{"compound": "Pd2CuZn5", "space_group": "I4/mmm, no. 139", "method": "HSE06", "average DOS within approximately ±0.2 eV of the Fermi level [states/eV per atom]": 0.253}
{"compound": "rock-salt tantalum carbide", "space_group": "Fm-3m, no. 225", "method": "MS2", "average DOS within approximately ±0.2 eV of the Fermi level [states/eV per atom]": 0.303, "Fermi velocity averaged over the Fermi surface [10⁵ m/s]": 9.838}
{"compound": "Ni4ZnAl3", "space_group": "P4/mmm, no. 123", "method": "r2SCAN", "average DOS within approximately ±0.2 eV of the Fermi level [states/eV per atom]": 0.469}
{"compound": "Ta4NiCo", "space_group": "I422, no. 97", "system": "+0.5% strain applied along the [001] axis", "method": "r2SCAN", "average DOS within approximately ±0.2 eV of the Fermi level [states/eV per atom]": 0.888}
{"compound": "CuAl", "space_group": "P6/mmm, no. 191", "method": "r2SCAN-L", "average DOS within approximately ±0.2 eV of the Fermi level [states/eV per atom]": 0.285}
{"compound": "ditantalum silicide", "space_group": "I4/mcm, no. 140", "system": "under biaxial strain of -1.5% in the (001) plane", "method": "PBEsol+SOC", "average DOS within approximately ±0.2 eV of the Fermi level [states/eV per atom]": 0.414}
{"compound": "Y2AgO2", "space_group": "I4/mmm, no. 139", "method": "PBEsol", "average DOS within approximately ±0.2 eV of the Fermi level [states/eV per atom]": 0.199, "G_VRH [GPa]": 35.84, "aggregate Young's modulus Y (VRH) [GPa]": 94.08, "C11 [GPa]": 152.9, "C12 [GPa]": 72.85, "C13 [GPa]": 46.87}
{"compound": "VFe5", "space_group": "Cmmm, no. 65", "method": "PBEsol", "average DOS within approximately ±0.2 eV of the Fermi level [states/eV per atom]": 1.322, "spin polarization near E_F [%]": -2.94, "largest single-site spin moment (m_max) [Bohr magnetons]": 1.079}
{"compound": "NbAgCo4", "space_group": "F-43m, no. 216", "system": "constrained to the NbAgCu4 lattice", "method": "optPBE-vdW", "average DOS within approximately ±0.2 eV of the Fermi level [states/eV per atom]": 1.519, "spin polarization near E_F [%]": -64.02, "largest single-site spin moment (m_max) [Bohr magnetons]": 1.274}
{"compound": "Ag2PS3", "space_group": "Imm2", "system": "on the lattice of Ag2AsS3", "method": "SG4", "average DOS within approximately ±0.2 eV of the Fermi level [states/eV per atom]": 0.525}
{"compound": "La2PtTe", "space_group": "R-3m, no. 166", "method": "optB88-vdW", "average DOS within approximately ±0.2 eV of the Fermi level [states/eV per atom]": 0.612, "Fermi velocity averaged over the Fermi surface [10⁵ m/s]": 2.889}
{"compound": "AuB4", "space_group": "R-3m, no. 166", "method": "HISS+SOC", "average DOS within approximately ±0.2 eV of the Fermi level [states/eV per atom]": 0.189}
{"compound": "β-titanium tribromide", "method": "rVV10", "remark": "doubtful: the k-mesh, or the interpolation on it, may be too coarse", "average DOS within approximately ±0.2 eV of the Fermi level [states/eV per atom]": 1.073, "spin polarization near E_F [%]": 55.79, "largest single-site spin moment (m_max) [Bohr magnetons]": 0.141}
{"compound": "Zr3Au", "space_group": "P4/mmm", "method": "HSE06", "average DOS within approximately ±0.2 eV of the Fermi level [states/eV per atom]": 0.540, "Fermi velocity averaged over the Fermi surface [10⁵ m/s]": 3.726}
{"compound": "CdRh2", "space_group": "Fd-3m, no. 227", "method": "PBEsol", "average DOS within approximately ±0.2 eV of the Fermi level [states/eV per atom]": 1.222}
{"compound": "Y3NiLi2Al3", "space_group": "P-62m, no. 189", "method": "r2SCAN+rVV10", "average DOS within approximately ±0.2 eV of the Fermi level [states/eV per atom]": 0.501, "spin polarization near E_F [%]": -23.21, "largest single-site spin moment (m_max) [Bohr magnetons]": 0.224}